Relaxed structures from a DFT study of Nb on Hf's site next to interstitial N in HfO2 (P21/c)

They can include metastable forms and reference structures, such as a clean host or a free molecule. Learned potentials proposed many of the starting structures, and made any amorphous part.

A periodic cell (Hf47NNbO96, charge +3, net moment 1 μB), relaxed in HSE06:
145
Lattice="-4.2463 10.3485 -5.2284 4.2463 10.3485 5.2284 11.134 -5.1742 -5.2284" pbc="T T T"
Hf 7.757 7.611 -8.996
O 6.291 6.461 -7.904
O 6.655 3.92 -7.713
O 6.729 9.055 -7.74
N 9.409 5.358 -7.324
O 8.761 6.515 -7.093
O 3.409 6.878 -7.052
O 8.517 1.803 -7.013
Hf 5.065 2.762 -6.766
Hf 5.071 8.023 -6.758
Hf -0.011 7.994 -6.73
O 9.074 4.482 -6.373
Hf 7.336 0.217 -6.309
Hf 2.213 5.387 -6.327
Hf 2.194 10.581 -6.311
Hf 7.351 10.552 -6.317
Hf 7.03 5.363 -6.227
O 9.072 -0.848 -6.051
O 3.948 4.304 -6.019
O 9.034 9.358 -6.008
O 3.902 9.474 -6.017
O -1.17 9.524 -5.945
O 10.926 1.293 -5.358
O 10.892 6.516 -5.364
O 5.781 11.68 -5.363
O 10.943 -3.843 -5.322
O 5.772 1.346 -5.336
O 0.656 6.529 -5.34
O 5.67 6.536 -5.307
O 0.616 11.653 -5.336
O 10.895 11.679 -5.335
O 6.226 3.86 -5.096
O 6.24 9.017 -5.124
O 1.051 9.084 -5.038
O 8.067 6.049 -4.532
O 2.986 11.25 -4.458
O 8.101 11.214 -4.455
O 8.091 0.883 -4.438
O 2.932 6.047 -4.418
O -2.082 11.248 -4.436
Hf 9.785 -0.205 -4.152
Hf 4.602 4.948 -4.081
Hf 9.832 5.025 -4.079
Nb -0.535 10.121 -4.076
Hf 4.68 10.138 -4.143
Hf 9.796 10.117 -4.133
Hf 9.795 15.295 -4.139
Hf 6.898 2.366 -3.689
Hf 12.027 2.366 -3.701
Hf 1.79 7.57 -3.713
Hf 6.895 7.557 -3.674
Hf 12.05 7.557 -3.69
Hf 1.817 12.721 -3.743
Hf 6.893 12.714 -3.723
Hf 12.005 12.704 -3.719
O -1.537 8.549 -3.558
O 8.627 3.494 -3.505
O 8.622 -1.697 -3.411
O 3.456 3.461 -3.383
O 8.608 8.638 -3.392
O 3.484 8.653 -3.406
O 3.508 13.828 -3.407
O 8.617 13.796 -3.424
O -1.651 13.787 -3.347
O 0.272 11.624 -2.815
O 10.46 1.245 -2.742
O 5.325 1.254 -2.722
O 0.207 6.436 -2.731
O 5.322 6.424 -2.709
O 10.461 6.428 -2.726
O 5.326 11.601 -2.735
O 10.471 11.591 -2.725
O 5.325 16.787 -2.723
O 5.807 -1.262 -2.468
O 0.677 3.925 -2.508
O 5.79 3.904 -2.493
O 10.934 3.928 -2.504
O 0.634 9.122 -2.509
O 5.806 9.077 -2.499
O 10.93 9.084 -2.496
O 0.706 14.295 -2.494
O 5.827 14.265 -2.509
O 2.504 1.693 -1.821
O 7.651 1.716 -1.839
O 12.782 1.686 -1.83
O 7.667 6.847 -1.847
O 2.503 6.89 -1.82
O 12.775 6.889 -1.814
O 7.639 12.028 -1.842
O 2.514 12.074 -1.812
O 2.518 17.275 -1.79
Hf -0.802 7.823 -1.574
Hf -0.894 2.801 -1.545
Hf 4.23 2.769 -1.514
Hf 9.366 2.802 -1.539
Hf 4.234 7.966 -1.518
Hf 9.353 7.985 -1.51
Hf -0.75 13.232 -1.512
Hf 4.248 13.154 -1.535
Hf 1.33 0.205 -1.107
Hf 1.38 5.361 -1.091
Hf 6.46 5.376 -1.082
Hf 11.602 5.387 -1.066
Hf 1.363 10.575 -1.099
Hf 6.446 10.552 -1.082
Hf 1.37 15.773 -1.077
O 3.045 4.26 -0.762
O 8.181 4.288 -0.81
O 13.321 4.298 -0.781
O 3.021 9.45 -0.79
O 8.156 9.446 -0.772
O 3.067 14.665 -0.802
O 4.878 6.489 -0.105
O 10.036 6.514 -0.109
O 4.874 11.668 -0.115
O 0.241 3.83 0.101
O 5.366 3.835 0.117
O 10.499 3.845 0.102
O 0.096 9.001 0.085
O 5.348 9.009 0.115
O 10.495 9.039 0.123
O 0.266 14.207 0.111
O 5.373 14.187 0.102
O 0.26 19.371 0.136
O 2.081 6.037 0.802
O 7.216 6.07 0.791
O 12.358 6.067 0.806
O 2.047 11.201 0.801
O 7.208 11.242 0.781
O 2.069 16.381 0.83
Hf 3.803 4.967 1.093
Hf 8.928 4.966 1.083
Hf 3.783 10.129 1.09
Hf 8.908 10.137 1.096
Hf 3.807 15.297 1.067
Hf 6.027 7.552 1.529
Hf 11.137 7.55 1.531
Hf 6.003 12.707 1.522
O 2.59 8.638 1.822
O 2.626 13.798 1.802
O 7.714 8.68 1.866
O 4.46 6.439 2.506
O 4.432 11.601 2.503
O 4.917 9.097 2.735
Hf 3.352 7.967 3.697

A periodic cell (Hf47NNbO96, charge +2), relaxed in HSE06:
145
Lattice="-4.2463 10.3485 -5.2284 4.2463 10.3485 5.2284 11.134 -5.1742 -5.2284" pbc="T T T"
Hf 7.785 7.54 -8.936
O 6.181 6.449 -7.959
O 6.679 3.937 -7.75
O 6.689 9.092 -7.733
O 8.539 6.812 -7.066
O 3.386 6.898 -7.04
O 8.511 1.962 -6.848
Hf 5.102 2.804 -6.759
Hf 5.087 8.01 -6.763
Hf -0.013 7.976 -6.743
Hf 7.273 0.112 -6.258
Hf 2.211 5.384 -6.32
Hf 7.2 5.461 -6.347
Hf 2.227 10.591 -6.337
Hf 7.346 10.558 -6.317
O 9.087 -0.792 -6.094
O 8.903 4.133 -6.144
O 3.927 4.294 -6.034
O -1.215 9.445 -5.989
O 3.93 9.496 -6.037
O 9.055 9.453 -6.017
N 8.708 2.806 -5.696
O 5.78 1.347 -5.358
O 10.955 1.327 -5.416
O 10.901 -3.848 -5.343
O 0.639 6.501 -5.322
O 5.733 6.539 -5.346
O 10.875 6.481 -5.342
O 0.64 11.666 -5.347
O 5.787 11.683 -5.349
O 10.897 11.692 -5.342
O 6.227 3.888 -5.126
O 1.124 9.024 -5.098
O 6.245 9.029 -5.117
O 8.099 6.058 -4.506
O 8.034 0.754 -4.375
O 2.96 6.05 -4.439
O -2.169 11.204 -4.428
O 2.971 11.25 -4.444
O 8.108 11.229 -4.439
Hf 9.783 15.316 -4.156
Hf 9.8 -0.23 -4.142
Hf 4.666 4.947 -4.124
Hf 9.817 5.026 -4.08
Hf -0.448 10.141 -4.15
Hf 9.805 10.13 -4.138
Hf 4.681 10.15 -4.144
Hf 12.005 12.784 -3.752
Hf 6.978 2.399 -3.749
Hf 12.037 2.362 -3.701
Hf 1.82 7.547 -3.731
Hf 6.898 7.55 -3.707
Hf 12.037 7.558 -3.688
Hf 1.785 12.724 -3.699
Hf 6.908 12.718 -3.709
O 8.633 -1.74 -3.446
O 3.475 3.477 -3.402
O 8.61 8.641 -3.406
O 3.493 8.652 -3.416
O -1.64 13.798 -3.403
O 3.48 13.833 -3.381
O 8.635 13.792 -3.426
O 8.598 3.592 -3.334
O -1.558 8.569 -3.333
O 10.451 1.265 -2.771
O 5.355 1.278 -2.748
O 5.327 6.432 -2.733
O 10.451 6.425 -2.716
O 0.166 6.482 -2.702
O 0.22 11.588 -2.726
O 5.334 11.609 -2.727
O 10.584 11.594 -2.712
O 5.32 16.78 -2.713
O 5.804 -1.249 -2.496
O 0.678 3.947 -2.518
O 5.81 3.917 -2.507
O 10.957 3.929 -2.512
O 5.809 9.086 -2.5
O 10.911 9.064 -2.485
O 0.67 14.266 -2.483
O 5.817 14.263 -2.504
O 0.695 9.075 -2.442
O 7.654 6.847 -1.85
O 2.53 1.698 -1.827
O 7.669 1.727 -1.842
O 12.767 1.707 -1.831
O 2.516 6.872 -1.835
O 12.757 6.917 -1.789
O 7.667 12.036 -1.833
O 2.526 12.067 -1.804
O 2.513 17.231 -1.793
Nb -0.691 7.913 -1.558
Hf -0.886 2.804 -1.535
Hf 4.261 2.785 -1.541
Hf 9.368 2.822 -1.516
Hf 4.242 7.97 -1.524
Hf 9.323 7.963 -1.519
Hf -0.904 13.141 -1.529
Hf 4.246 13.159 -1.523
Hf 1.34 0.223 -1.098
Hf 1.394 5.345 -1.086
Hf 6.457 5.375 -1.083
Hf 11.592 5.391 -1.071
Hf 1.364 10.596 -1.074
Hf 6.459 10.56 -1.089
Hf 1.325 15.736 -1.075
O 3.072 4.27 -0.781
O 8.168 4.283 -0.757
O 13.313 4.308 -0.806
O 3.038 9.458 -0.789
O 8.172 9.461 -0.778
O 3.04 14.655 -0.773
O 4.885 6.495 -0.113
O 10.015 6.517 -0.104
O 4.886 11.673 -0.114
O 0.235 3.831 0.102
O 5.377 3.834 0.122
O 10.499 3.851 0.111
O 0.135 8.992 0.061
O 5.364 9.012 0.114
O 10.491 9.028 0.112
O 0.235 14.184 0.127
O 5.363 14.19 0.105
O 0.247 19.364 0.106
O 2.077 6.028 0.805
O 12.316 6.036 0.815
O 7.213 6.074 0.792
O 2.054 11.206 0.816
O 7.208 11.241 0.789
O 2.052 16.405 0.886
Hf 3.808 4.95 1.101
Hf 8.915 4.961 1.095
Hf 3.802 10.132 1.088
Hf 8.907 10.154 1.108
Hf 3.783 15.305 1.076
Hf 6.026 7.547 1.534
Hf 11.135 7.54 1.542
Hf 6.02 12.723 1.522
O 2.6 8.635 1.804
O 7.725 8.662 1.845
O 2.619 13.792 1.804
O 4.451 6.431 2.505
O 4.443 11.622 2.5
O 4.913 9.104 2.724
Hf 3.347 7.974 3.683

A periodic cell (Hf47NNbO96), relaxed in HSE06:
145
Lattice="-4.2463 10.3485 -5.2284 4.2463 10.3485 5.2284 11.134 -5.1742 -5.2284" pbc="T T T"
Hf 7.786 7.54 -8.967
O 6.257 6.436 -7.956
O 6.683 3.915 -7.722
O 6.682 9.093 -7.741
O 8.647 6.812 -7.14
O 3.416 6.87 -7.056
O 8.525 1.705 -7.048
Hf 5.115 2.795 -6.756
Hf 5.115 7.982 -6.753
Hf -0.019 7.968 -6.741
Hf 7.256 10.619 -6.36
Hf 7.333 0.216 -6.325
Hf 2.223 5.385 -6.312
Hf 7.347 5.386 -6.31
Hf 2.214 10.568 -6.312
N 9.117 9.496 -6.213
O 9.05 -0.883 -6.031
O 3.934 4.286 -6.017
O 9.05 4.289 -6.016
O -1.205 9.461 -6.013
O 3.923 9.466 -6.021
O 10.896 -3.844 -5.352
O 5.79 6.521 -5.362
O 10.91 6.512 -5.398
O 5.768 1.334 -5.339
O 10.899 1.332 -5.348
O 0.652 6.497 -5.336
O 8.998 8.405 -5.28
O 0.641 11.682 -5.34
O 5.733 11.705 -5.346
O 10.9 11.686 -5.334
O 6.26 3.857 -5.117
O 1.111 9.018 -5.11
O 6.239 9.055 -5.114
O -2.172 11.222 -4.463
O 8.084 11.241 -4.499
O 8.088 0.889 -4.444
O 2.976 6.068 -4.441
O 8.093 6.06 -4.431
O 2.955 11.234 -4.436
Hf 9.791 -0.218 -4.158
Hf 9.776 10.103 -4.169
Hf 4.692 4.982 -4.142
Hf 9.799 4.963 -4.14
Hf -0.463 10.132 -4.146
Hf 4.664 10.134 -4.128
Hf 9.804 15.304 -4.14
Hf 6.901 2.375 -3.703
Hf 12.029 2.379 -3.713
Hf 1.773 7.545 -3.702
Hf 6.967 7.607 -3.69
Hf 12.025 7.552 -3.715
Hf 1.775 12.723 -3.706
Hf 6.907 12.713 -3.709
Hf 12.02 12.71 -3.703
O 8.613 -1.704 -3.411
O 3.493 3.492 -3.402
O 8.608 3.483 -3.406
O -1.647 8.644 -3.406
O 3.469 8.652 -3.404
O -1.587 13.744 -3.444
O 3.478 13.83 -3.404
O 8.615 13.816 -3.406
O 8.434 8.912 -3.09
O 5.334 1.274 -2.716
O 10.435 1.269 -2.742
O 0.199 6.434 -2.73
O 10.445 6.447 -2.749
O 5.361 6.464 -2.746
O 0.192 11.623 -2.73
O 5.337 11.613 -2.737
O 10.457 11.584 -2.731
O 5.334 16.781 -2.72
O 5.806 -1.257 -2.489
O 0.677 3.923 -2.502
O 5.808 3.934 -2.499
O 10.93 3.925 -2.501
O 0.672 9.1 -2.503
O 5.765 9.103 -2.481
O 10.929 9.067 -2.515
O 0.641 14.223 -2.475
O 5.811 14.265 -2.5
O 2.525 1.71 -1.821
O 7.647 1.709 -1.825
O 12.765 1.7 -1.84
O 2.521 6.874 -1.823
O 7.684 6.855 -1.834
O 12.777 6.874 -1.828
O 2.531 12.045 -1.833
O 7.667 12.022 -1.837
O 2.52 17.217 -1.81
Nb -0.907 13.102 -1.555
Hf -0.896 2.799 -1.54
Hf 4.235 2.812 -1.526
Hf 9.343 2.829 -1.525
Hf -0.897 7.978 -1.532
Hf 4.235 7.975 -1.526
Hf 9.35 8.017 -1.484
Hf 4.24 13.149 -1.531
Hf 1.335 0.212 -1.098
Hf 1.332 5.39 -1.093
Hf 6.466 5.408 -1.095
Hf 11.587 5.398 -1.089
Hf 1.346 10.561 -1.098
Hf 6.475 10.552 -1.074
Hf 1.319 15.718 -1.076
O 3.044 4.295 -0.791
O 8.166 4.296 -0.782
O 13.294 4.285 -0.79
O 3.046 9.459 -0.789
O 3.056 14.642 -0.799
O 8.119 9.41 -0.639
O 4.888 6.498 -0.118
O 10.029 6.503 -0.098
O 4.898 11.672 -0.122
O 0.238 3.842 0.105
O 5.368 3.851 0.123
O 10.493 3.851 0.116
O 0.236 9.023 0.111
O 5.357 9.012 0.132
O 10.496 9.032 0.124
O 0.305 14.184 0.086
O 5.372 14.191 0.112
O 0.233 19.368 0.118
O 2.073 6.039 0.802
O 7.22 6.078 0.788
O 12.35 6.063 0.792
O 2.072 11.222 0.789
O 7.217 11.258 0.803
O 2.082 16.401 0.797
Hf 3.792 4.953 1.086
Hf 8.924 4.964 1.094
Hf 3.792 10.131 1.087
Hf 8.913 10.133 1.128
Hf 3.793 15.307 1.081
Hf 6.024 7.543 1.543
Hf 11.151 7.543 1.531
Hf 6.03 12.731 1.527
O 2.606 8.637 1.818
O 2.612 13.81 1.814
O 7.713 8.66 1.877
O 4.452 6.41 2.502
O 4.455 11.605 2.492
O 4.911 9.083 2.738
Hf 3.347 7.971 3.707

A periodic cell (Hf47NNbO96, charge +3, net moment 1 μB), relaxed in DD-r2SCAN (22% exact exchange):
145
Lattice="-4.2408 10.328 -5.2028 4.2408 10.328 5.2028 11.0645 -5.164 -5.2028" pbc="T T T"
Hf 7.692 7.598 -8.953
O 6.228 6.45 -7.862
O 6.608 3.918 -7.68
O 6.68 9.041 -7.704
N 9.334 5.35 -7.285
O 8.692 6.511 -7.052
O 8.441 1.819 -6.961
O 3.354 6.889 -6.997
Hf 5.023 2.757 -6.731
Hf -0.03 7.975 -6.698
Hf 5.028 8.006 -6.724
Hf 7.281 0.216 -6.279
O 9.012 4.479 -6.324
Hf 2.182 5.375 -6.296
Hf 7.294 10.531 -6.285
Hf 2.163 10.558 -6.281
Hf 6.976 5.353 -6.196
O 9.024 -0.824 -6.038
O 3.927 4.322 -6.008
O 8.98 9.353 -5.991
O 3.882 9.481 -6.007
O -1.173 9.521 -5.933
O 10.863 -3.832 -5.292
O 5.721 1.346 -5.305
O 10.848 1.298 -5.325
O 0.63 6.52 -5.308
O 5.621 6.526 -5.276
O 10.814 6.506 -5.336
O 0.586 11.63 -5.303
O 5.729 11.661 -5.33
O 10.818 11.659 -5.303
O 6.182 3.85 -5.073
O 6.199 8.999 -5.101
O 1.039 9.065 -5.021
O 8.005 6.031 -4.496
O 8.023 0.863 -4.398
O 2.886 6.015 -4.374
O -2.097 11.216 -4.408
O 2.941 11.209 -4.417
O 8.034 11.177 -4.415
Hf 9.727 -0.2 -4.13
Hf 4.568 4.943 -4.058
Hf 9.77 5.019 -4.061
Nb -0.536 10.111 -4.062
Hf 4.645 10.124 -4.121
Hf 9.737 10.103 -4.111
Hf 9.735 15.272 -4.119
Hf 6.851 2.367 -3.671
Hf 11.955 2.367 -3.684
Hf 6.848 7.549 -3.655
Hf 11.978 7.547 -3.672
Hf 1.767 7.559 -3.694
Hf 1.796 12.704 -3.722
Hf 6.847 12.695 -3.703
Hf 11.935 12.688 -3.699
O 8.584 3.473 -3.503
O -1.537 8.531 -3.546
O 8.585 -1.714 -3.412
O 3.445 3.433 -3.386
O 3.47 8.617 -3.408
O 8.567 8.607 -3.388
O 3.496 13.782 -3.407
O 8.579 13.752 -3.424
O -1.643 13.749 -3.345
O 0.257 11.605 -2.796
O 10.392 1.243 -2.722
O 5.284 1.252 -2.702
O 0.189 6.424 -2.712
O 5.28 6.411 -2.691
O 10.394 6.417 -2.708
O 5.285 11.579 -2.716
O 10.405 11.571 -2.706
O 5.283 16.755 -2.704
O 5.777 -1.255 -2.462
O 0.671 3.922 -2.5
O 5.759 3.901 -2.484
O 10.878 3.923 -2.497
O 0.626 9.11 -2.503
O 5.773 9.065 -2.49
O 10.876 9.071 -2.489
O 5.797 14.243 -2.501
O 0.701 14.271 -2.488
O 2.471 1.712 -1.795
O 7.593 1.735 -1.811
O 12.7 1.702 -1.804
O 2.467 6.902 -1.791
O 7.609 6.855 -1.819
O 12.692 6.899 -1.787
O 7.581 12.029 -1.812
O 2.48 12.076 -1.782
O 2.484 17.263 -1.764
Hf -0.808 7.813 -1.561
Hf -0.895 2.795 -1.536
Hf 4.203 2.763 -1.507
Hf 9.317 2.796 -1.53
Hf 4.21 7.949 -1.51
Hf 9.305 7.968 -1.502
Hf 4.223 13.128 -1.525
Hf -0.749 13.204 -1.507
Hf 1.316 0.204 -1.103
Hf 1.364 5.352 -1.086
Hf 6.423 5.365 -1.076
Hf 11.539 5.376 -1.062
Hf 6.409 10.531 -1.076
Hf 1.351 10.553 -1.092
Hf 1.357 15.741 -1.071
O 3.042 4.277 -0.779
O 8.151 4.301 -0.821
O 13.265 4.311 -0.795
O 3.02 9.456 -0.805
O 8.128 9.451 -0.786
O 3.063 14.66 -0.815
O 4.847 6.481 -0.099
O 9.978 6.505 -0.104
O 4.842 11.65 -0.109
O 0.245 3.824 0.096
O 5.343 3.825 0.112
O 10.453 3.838 0.097
O 0.108 8.988 0.078
O 5.328 8.991 0.111
O 10.45 9.02 0.117
O 0.27 14.179 0.105
O 5.352 14.159 0.098
O 0.264 19.333 0.13
O 2.058 6.009 0.815
O 7.167 6.039 0.807
O 12.283 6.036 0.821
O 2.023 11.16 0.816
O 7.158 11.201 0.797
O 2.048 16.336 0.844
Hf 3.787 4.963 1.087
Hf 8.889 4.962 1.079
Hf 3.768 10.114 1.086
Hf 8.869 10.123 1.091
Hf 3.792 15.273 1.064
Hf 5.998 7.542 1.521
Hf 11.085 7.542 1.524
Hf 5.975 12.687 1.514
O 2.596 8.603 1.795
O 7.696 8.644 1.838
O 2.631 13.753 1.776
O 4.437 6.425 2.499
O 4.41 11.578 2.497
O 4.906 9.082 2.715
Hf 3.346 7.95 3.68

A periodic cell (Hf47NNbO96, charge +2), relaxed in DD-r2SCAN (22% exact exchange):
145
Lattice="-4.2408 10.328 -5.2028 4.2408 10.328 5.2028 11.0645 -5.164 -5.2028" pbc="T T T"
Hf 7.718 7.526 -8.895
O 6.12 6.433 -7.916
O 6.63 3.928 -7.715
O 6.64 9.074 -7.702
O 8.468 6.809 -7.02
O 3.334 6.905 -6.989
O 8.439 1.956 -6.818
Hf 5.059 2.794 -6.727
Hf -0.031 7.955 -6.712
Hf 5.044 7.99 -6.731
Hf 2.18 5.369 -6.291
Hf 7.143 5.445 -6.315
Hf 7.289 10.532 -6.288
Hf 2.195 10.564 -6.307
Hf 7.223 0.112 -6.235
O 9.038 -0.772 -6.083
O 8.841 4.128 -6.113
O 3.904 4.306 -6.025
O -1.214 9.443 -5.978
O 9.005 9.45 -6.006
O 3.908 9.495 -6.025
N 8.639 2.8 -5.664
O 10.88 1.323 -5.384
O 10.825 -3.84 -5.313
O 5.734 1.344 -5.329
O 0.613 6.49 -5.293
O 5.682 6.526 -5.315
O 10.799 6.468 -5.314
O 0.615 11.644 -5.318
O 5.736 11.66 -5.318
O 10.821 11.668 -5.312
O 6.182 3.877 -5.103
O 1.109 9.003 -5.079
O 6.206 9.006 -5.098
O 8.035 6.032 -4.471
O 2.916 6.015 -4.4
O -2.186 11.163 -4.393
O 2.93 11.206 -4.405
O 8.04 11.185 -4.401
O 7.977 0.745 -4.347
Hf 9.743 -0.226 -4.125
Hf 4.632 4.939 -4.104
Hf 9.756 5.016 -4.059
Hf -0.458 10.124 -4.131
Hf 4.648 10.132 -4.124
Hf 9.745 10.111 -4.118
Hf 9.724 15.287 -4.136
Hf 6.93 2.397 -3.73
Hf 11.966 2.359 -3.683
Hf 1.799 7.533 -3.716
Hf 6.851 7.538 -3.69
Hf 11.965 7.544 -3.673
Hf 1.763 12.701 -3.682
Hf 6.861 12.695 -3.692
Hf 11.933 12.758 -3.736
O 8.594 -1.753 -3.448
O 3.462 3.448 -3.405
O 3.48 8.613 -3.418
O 8.571 8.604 -3.407
O 8.599 13.742 -3.429
O -1.629 13.75 -3.405
O 3.467 13.784 -3.381
O 8.553 3.574 -3.323
O -1.556 8.542 -3.33
O 10.385 1.26 -2.753
O 5.315 1.272 -2.732
O 5.286 6.415 -2.715
O 10.386 6.41 -2.698
O 0.153 6.462 -2.687
O 0.205 11.561 -2.71
O 5.293 11.583 -2.71
O 10.512 11.571 -2.696
O 5.281 16.744 -2.697
O 5.774 -1.246 -2.491
O 0.673 3.938 -2.512
O 5.78 3.908 -2.5
O 10.903 3.921 -2.506
O 10.858 9.048 -2.48
O 5.779 9.069 -2.493
O 0.665 14.238 -2.477
O 5.787 14.236 -2.497
O 0.687 9.056 -2.438
O 2.497 1.713 -1.802
O 7.613 1.737 -1.818
O 12.685 1.722 -1.804
O 7.598 6.85 -1.825
O 2.483 6.878 -1.809
O 12.675 6.923 -1.763
O 7.608 12.032 -1.806
O 2.493 12.061 -1.777
O 2.481 17.214 -1.769
Nb -0.694 7.893 -1.551
Hf -0.887 2.793 -1.528
Hf 4.236 2.775 -1.535
Hf 9.319 2.812 -1.506
Hf 4.218 7.949 -1.517
Hf 9.276 7.944 -1.512
Hf -0.903 13.109 -1.523
Hf 4.222 13.128 -1.516
Hf 1.327 0.218 -1.094
Hf 1.382 5.329 -1.083
Hf 6.421 5.359 -1.078
Hf 11.53 5.376 -1.068
Hf 6.422 10.535 -1.084
Hf 1.351 10.57 -1.07
Hf 1.314 15.7 -1.072
O 3.07 4.282 -0.797
O 8.137 4.291 -0.766
O 13.259 4.318 -0.821
O 3.033 9.457 -0.803
O 8.143 9.461 -0.794
O 3.036 14.644 -0.787
O 4.854 6.483 -0.108
O 9.959 6.504 -0.1
O 4.854 11.65 -0.109
O 0.24 3.82 0.094
O 5.357 3.823 0.116
O 10.455 3.84 0.105
O 0.139 8.971 0.056
O 5.343 8.992 0.107
O 10.446 9.006 0.105
O 0.24 14.152 0.12
O 5.343 14.159 0.098
O 0.251 19.323 0.099
O 2.054 5.994 0.818
O 7.165 6.04 0.806
O 12.244 6.002 0.828
O 2.028 11.159 0.83
O 7.161 11.197 0.802
O 2.033 16.354 0.897
Hf 3.794 4.942 1.095
Hf 8.876 4.953 1.091
Hf 3.787 10.114 1.082
Hf 8.87 10.135 1.1
Hf 3.769 15.276 1.07
Hf 5.998 7.534 1.525
Hf 11.083 7.528 1.532
Hf 5.992 12.7 1.513
O 2.607 8.595 1.777
O 7.707 8.623 1.816
O 2.625 13.742 1.775
O 4.43 6.414 2.497
O 4.422 11.594 2.492
O 4.903 9.085 2.705
Hf 3.343 7.954 3.665

A periodic cell (Hf47NNbO96), relaxed in DD-r2SCAN (22% exact exchange):
145
Lattice="-4.2408 10.328 -5.2028 4.2408 10.328 5.2028 11.0645 -5.164 -5.2028" pbc="T T T"
Hf 7.717 7.523 -8.928
O 6.193 6.419 -7.915
O 6.633 3.906 -7.691
O 6.633 9.071 -7.709
O 8.572 6.804 -7.104
O 8.447 1.718 -6.998
O 3.363 6.873 -7.005
Hf 5.071 2.783 -6.724
Hf -0.038 7.946 -6.708
Hf 5.071 7.96 -6.721
Hf 7.275 0.209 -6.296
Hf 2.19 5.368 -6.283
Hf 7.29 5.37 -6.284
Hf 2.182 10.541 -6.283
Hf 7.199 10.591 -6.331
N 9.066 9.492 -6.2
O 9 -0.864 -6.021
O 3.908 4.292 -6.006
O 8.999 4.294 -6.003
O -1.203 9.461 -6.005
O 3.899 9.465 -6.011
O 10.833 6.497 -5.368
O 10.818 -3.838 -5.324
O 5.716 1.33 -5.308
O 10.822 1.329 -5.318
O 0.625 6.482 -5.306
O 5.74 6.507 -5.333
O 8.926 8.398 -5.266
O 0.614 11.658 -5.311
O 5.681 11.68 -5.316
O 10.825 11.662 -5.305
O 6.22 3.845 -5.098
O 1.096 8.995 -5.091
O 6.195 9.034 -5.093
O 8.019 11.202 -4.468
O 8.022 0.867 -4.407
O 2.934 6.034 -4.403
O 8.036 6.043 -4.404
O -2.19 11.176 -4.429
O 2.912 11.189 -4.398
Hf 9.731 -0.217 -4.139
Hf 4.658 4.972 -4.122
Hf 9.741 4.955 -4.122
Hf -0.473 10.112 -4.128
Hf 4.628 10.114 -4.108
Hf 9.714 10.082 -4.149
Hf 9.744 15.273 -4.122
Hf 6.853 2.372 -3.687
Hf 11.957 2.374 -3.698
Hf 1.749 7.531 -3.685
Hf 11.953 7.536 -3.699
Hf 6.922 7.595 -3.674
Hf 1.753 12.698 -3.69
Hf 6.86 12.687 -3.693
Hf 11.947 12.685 -3.687
O -1.578 13.694 -3.45
O 8.574 -1.723 -3.413
O 3.478 3.463 -3.404
O 8.566 3.46 -3.406
O -1.637 8.605 -3.41
O 3.454 8.612 -3.407
O 3.464 13.779 -3.405
O 8.575 13.767 -3.407
O 8.388 8.887 -3.076
O 5.292 1.267 -2.698
O 10.367 1.261 -2.725
O 0.182 6.416 -2.713
O 5.32 6.447 -2.73
O 10.377 6.432 -2.732
O 0.177 11.594 -2.714
O 5.295 11.585 -2.72
O 10.389 11.557 -2.715
O 5.292 16.742 -2.702
O 5.776 -1.256 -2.482
O 0.671 3.914 -2.497
O 5.777 3.926 -2.493
O 10.874 3.917 -2.496
O 10.873 9.048 -2.509
O 0.666 9.08 -2.497
O 5.733 9.083 -2.474
O 0.635 14.195 -2.471
O 5.781 14.235 -2.494
O 2.49 1.726 -1.795
O 7.59 1.723 -1.801
O 12.682 1.712 -1.817
O 2.486 6.879 -1.798
O 7.629 6.852 -1.811
O 12.694 6.877 -1.803
O 2.497 12.038 -1.807
O 7.612 12.01 -1.814
O 2.485 17.2 -1.783
Nb -0.907 13.07 -1.552
Hf -0.897 2.788 -1.534
Hf 4.21 2.801 -1.52
Hf 9.293 2.818 -1.519
Hf -0.898 7.956 -1.526
Hf 4.21 7.952 -1.52
Hf 9.302 7.995 -1.475
Hf 4.215 13.116 -1.524
Hf 1.322 0.205 -1.096
Hf 1.319 5.373 -1.09
Hf 6.428 5.391 -1.091
Hf 11.524 5.381 -1.085
Hf 1.334 10.532 -1.095
Hf 6.437 10.523 -1.069
Hf 1.307 15.681 -1.073
O 3.039 4.306 -0.807
O 8.135 4.302 -0.794
O 13.238 4.292 -0.805
O 3.042 9.458 -0.805
O 3.05 14.629 -0.815
O 8.087 9.403 -0.645
O 4.856 6.484 -0.114
O 9.971 6.489 -0.093
O 4.866 11.647 -0.117
O 0.241 3.829 0.097
O 5.347 3.838 0.115
O 10.447 3.838 0.109
O 0.24 9.001 0.104
O 5.335 8.988 0.125
O 10.451 9.009 0.119
O 0.304 14.148 0.08
O 5.35 14.158 0.105
O 0.237 19.325 0.11
O 2.048 6.004 0.814
O 7.171 6.043 0.801
O 12.276 6.029 0.804
O 2.048 11.176 0.802
O 7.168 11.213 0.818
O 2.058 16.344 0.81
Hf 3.776 4.944 1.079
Hf 8.884 4.954 1.088
Hf 3.777 10.111 1.08
Hf 8.872 10.113 1.124
Hf 3.777 15.277 1.075
Hf 5.995 7.529 1.533
Hf 11.098 7.528 1.523
Hf 6.001 12.707 1.518
O 2.611 8.596 1.789
O 2.617 13.759 1.786
O 7.694 8.619 1.851
O 4.429 6.393 2.493
O 4.432 11.577 2.483
O 4.899 9.063 2.717
Hf 3.341 7.948 3.687
